## substitutional indium on an titanium site in a-TiN, site-averaged
RPBE on r2SCAN geometries results
remark: not checked against measurements; a learned potential made the glass; some hops end in hardly any well; sites were chosen for an easy hop of the host's atom
barrier to jump into a neighbouring Ti vacancy: 0.41 eV
excess activation energy of vacancy-mediated hopping over Ti's own (hop barrier difference less vacancy binding): -0.94 eV

## substitutional tin on an titanium site in a-TiN, site-averaged
r2SCAN results
remark: not checked against measurements; a learned potential made the glass; sites were chosen for an easy hop of the host's atom
barrier to jump into a neighbouring Ti vacancy: 0.66 eV

## substitutional silicon on an titanium site in a-Ti<sub>42</sub>C<sub>17</sub>N<sub>41</sub>, site-averaged
PBEsol on r2SCAN geometries results
remark: not checked against measurements; a learned potential made the glass; some hops end in hardly any well; sites were chosen for an easy hop of the host's atom
barrier to jump into a neighbouring Ti vacancy: 1.11 eV

## substitutional aluminum on an titanium site in a-Ti<sub>35</sub>Al<sub>15</sub>N<sub>50</sub>, site-averaged
RPBE on r2SCAN geometries results
remark: not checked against measurements; a learned potential made the glass; some hops end in hardly any well; sites were chosen for an easy hop of the host's atom
barrier to jump into a neighbouring Ti vacancy: 0.36 eV
excess activation energy of vacancy-mediated hopping over Ti's own (hop barrier difference less vacancy binding): -0.27 eV